{"compound": "AgNaBr2", "space_group": "R-3m, no. 166", "method": "DFT-PBEsol", "atomic volume [Å3/atom]": 24.4}
{"compound": "Zn4NiCa", "space_group": "P-6m2, no. 187", "method": "optPBE-vdW", "calculated bandgap energy [eV]": 0.00}
{"compound": "PtHf2S5Se", "space_group": "P3m1, no. 156", "system": "uniaxially strained by -1% along [1-100]", "method": "HSE06+D3(BJ)", "atomic volume [Å3/atom]": 20.2}
{"compound": "Ga2AgTa", "space_group": "P4/mmm, no. 123", "method": "DFT-PBEsol", "atomic volume [Å3/atom]": 15.8}
{"compound": "Al3Fe2Mn", "space_group": "P4/mmm, no. 123", "system": "under 12 GPa pressure", "method": "DFT-PBEsol", "lowest Γ-point phonon frequency excluding acoustic modes (imaginary reported as negative) [1/cm]": 189.6}
{"compound": "L12 TiPd3", "space_group": "Pm-3m", "system": "+1.5% biaxial strain in the (111) plane", "method": "DFT-r2SCAN", "lowest Γ-point phonon frequency excluding acoustic modes (imaginary reported as negative) [1/cm]": 121.3}
{"compound": "In3Al2P2As3", "space_group": "R3m", "system": "-0.5% biaxial strain in the (0001) plane", "method": "B3LYP", "calculated bandgap energy [eV]": 1.23}
{"compound": "inverse Heusler Fe2CoSi", "space_group": "F-43m", "system": "+1.5% biaxial strain in the (001) plane", "method": "PET-OMat-S (machine-learned potential)", "remark": "without LO-TO splitting", "ω_max(Γ) [1/cm]": 315}
{"compound": "SnAg3F7", "space_group": "Cm, no. 8", "method": "DFT-PBEsol", "atomic volume [Å3/atom]": 14.2}
{"compound": "MgNaCsSe2", "space_group": "I-4m2, no. 119", "method": "r2SCAN+rVV10", "median energy of optical transitions [eV]": 6.361}
{"compound": "CdZn2S3", "space_group": "P31m", "method": "PET-OMat-S (machine-learned potential)", "Tr(κL)/3 at 300 K [W/mK]": 9.896, "basal-plane (⊥ c) lattice thermal conductivity at T = 300 K [W/mK]": 9.688, "c-axis κ_lat at 300 K [W/mK]": 10.31, "orientation-averaged phonon thermal conductivity at 300 K for isotopically pure material [W/mK]": 10.29}
{"compound": "Rh", "space_group": "R-3m", "method": "DFT (LDA)", "density of states within about 0.2 eV of the Fermi energy [states/eV per atom]": 1.425, "⟨vF⟩ [10⁵ m/s]": 4.237}
{"compound": "RbHgScF6", "space_group": "P312", "system": "-1.2% uniaxial strain along [11-20]", "method": "SOGGA11-X", "calculated Eg (direct) [eV]": 7.730}
{"compound": "Ag2AlBS4", "space_group": "I-4", "system": "-1.5% biaxial strain in the (001) plane", "method": "DFT-PBEsol", "remark": "without LO-TO splitting", "ω_max(Γ) [1/cm]": 618}
{"compound": "Mg2YPd2", "space_group": "I4/mmm", "method": "DFT-HSE06", "remark": "without LO-TO splitting", "ω_max(Γ) [1/cm]": 337}
{"compound": "ordered Ba0.5Ca0.5F2", "space_group": "Cmcm, no. 63", "method": "DFT-HSE06", "calculated bandgap energy [eV]": 7.99}
{"compound": "TlTa2", "space_group": "I4/mmm, no. 139", "method": "DFT-PBEsol", "ΔHf [eV/atom]": 0.32}
{"compound": "ScBiO4", "space_group": "P2/c", "method": "DFT-PBEsol", "remark": "without LO-TO splitting", "ω_max(Γ) [1/cm]": 650}
{"compound": "GaO", "space_group": "Immm, no. 71", "system": "under biaxial strain of +4.5% in the (001) plane, other dimensions fixed", "method": "DD-PBE0", "calculated bandgap energy [eV]": 2.49}
{"compound": "SrBa4N2S2", "space_group": "C2/m, no. 12", "method": "DFT-r2SCAN", "remark": "doubtful", "ε(0)": 22.8}
{"compound": "Ba3CaTe4", "space_group": "P4/mmm", "method": "DFT-r2SCAN", "remark": "without LO-TO splitting", "ω_max(Γ) [1/cm]": 155}
{"compound": "Cu4ScY3", "space_group": "P4/mmm, no. 123", "system": "in the Y3ScIr4 lattice", "method": "DFT-r2SCAN", "nearest-neighbor distance averaged over all atoms [angstrom]": 2.877, "average Cu-site bond length (14 nearest neighbors) [angstrom]": 3.109}
{"compound": "ZrNbMoN3", "space_group": "P6322", "method": "DFT (LDA)", "density of states within about 0.4 eV of the Fermi energy [states/eV per atom]": 0.303}
{"compound": "Ga2NiS4", "space_group": "I-4, no. 82", "method": "MACE-MPA-0 (machine-learned potential)", "elastic tensor component C44 [GPa]": 25.29, "Poisson's ratio (Voigt–Reuss–Hill average)": 0.298, "speed of sound (longitudinal, polycrystalline) [km/s]": 4.004, "polycrystalline shear wave velocity [km/s]": 2.147, "Debye temperature ΘD from the average sound velocity [K]": 261.2}
{"compound": "Nb6C2ON3", "space_group": "Cm", "system": "-2.4% biaxial strain in the (001) plane", "method": "DFT-PBEsol", "remark": "without LO-TO splitting", "ω_max(Γ) [1/cm]": 762}
{"compound": "Al2Co3V", "space_group": "P4/mmm, no. 123", "method": "r2SCAN+rVV10", "atomic volume [Å3/atom]": 11.5}
{"compound": "Cu", "space_group": "Fm-3m", "method": "r2SCAN+D3(BJ)", "density of states within about 0.2 eV of the Fermi energy [states/eV per atom]": 0.281, "⟨vF⟩ [10⁵ m/s]": 11.48, "direction-averaged ωp [eV]": 9.373, "(ρλ)_avg over directions [10⁻¹⁶ Ω m²]": 6.464, "experiment": "plasma energy = 9.3 eV (optical constants)"}
{"compound": "Ti2GaAl", "space_group": "Fm-3m", "method": "DFT-PBEsol", "density of states within about 0.2 eV of the Fermi energy [states/eV per atom]": 1.266, "⟨vF⟩ [10⁵ m/s]": 2.516}
{"compound": "CsRb2Au3As2", "space_group": "R-3m", "method": "DFT-r2SCAN", "ε(0)": 11.6}
{"compound": "KNaSrSn", "space_group": "F-43m", "method": "TASK", "calculated Eg (direct) [eV]": 2.234}
{"compound": "antiperovskite Sr3PbO", "space_group": "Pm-3m", "system": "+2% biaxial strain in the (110) plane, other dimensions held", "method": "HISS+SOC", "remark": "doubtful: the gap is so narrow that the bands may be crossed or inverted", "calculated bandgap energy [eV]": 0.04}
{"compound": "Ga3Ni3Co3Zr2Hf", "space_group": "Imm2, no. 44", "method": "DFT-HSE06", "calculated bandgap energy [eV]": 0.00}